{"formula": "4H-SiC", "case": "interstitial Co, 4H polytype, charge 0, spin 1/2, about Cs symmetry, nucleus: Co with 4 C at 1.94 to 2.03 Å and 6 Si at 2.20 to 2.32 Å, part of the defect and with the most spin", "xc": "r²SCAN on HSE06 geometries", "remark": "this charge is never the stable one", "net spin on the atom (in its Voronoi cell) [electrons]": 0.737}